First-principles data

Hf2Rh2Zn [Immm]
functional: LAK
D(E) averaged from about 0.2 eV below to about 0.2 eV above EF: 0.653 states/eV per atom

cubic KVCl6 [#216], -2% [111] uniaxial strain
functional: r²SCAN
ΔE vs. the undeformed cell: 0.721 meV atom⁻¹
σ_uniaxial (tensile > 0): -0.340 GPa

LiCuN [Pmn21]
functional: RPA@r2SCAN
remark: doubtful: it includes the strain energy of another functional's geometry
enthalpy of formation: 0.07 eV atom⁻¹

Ta2W3Sn [Cmmm]
functional: r²SCAN
unit-cell edge length a: 4.501 angstrom
unit-cell parameter b: 13.61 angstrom
cell length c: 3.373 angstrom
ρ_calc: 16.59 g/cc
average nearest-neighbour interatomic distance: 2.803 angstrom

monoclinic IrGe [#14]
functional: TASK
D(E) averaged from about 0.2 eV below to about 0.2 eV above EF: 0.107 states/eV per atom

cubic NbCoCu4 [#216], (001)-plane biaxial strain: -1.5%
functional: HSE
ΔE vs. the undeformed cell: 5.740 meV atom⁻¹
direction-averaged in-plane stress σip (positive for tension): -5.062 GPa

monoclinic MgCrF5 [#15], AFM ↑↑↓↓
functional: r2SCANh
total magnetic moment per atom: 0.00 μB/atom

Mg4ZnHgAs4 [P3m1], -1.5% uniaxial strain along [0001]
functional: GGA-PBEsol
volume per atom: 20.5 Å³ per atom

cubic TaZn7 [#225]
functional: r²SCAN
volume per atom: 14.8 Å³ per atom

tetragonal Hf2ReRh [#123]
functional: r2SCAN-L
volume per atom: 17.4 Å³ per atom

monoclinic Ag3Rh3Co6Al4 [#8]
functional: DFT-LDA
calculated band gap: 0.00 eV

cubic CaGeS2 [#227]
functional: r²SCAN
median of the energy distribution of optical transitions: 4.724 eV